Within DFT (PBE), TiVGe4 in F222 is found to have a D(E) averaged from about 0.4 eV below to about 0.4 eV above E$_{F}$ of 0.477 states/eV per atom.
CoNiPd2 in P2/m was studied in DFT (PBEsol), where its atomic volume equals 12.7 A^3/atom.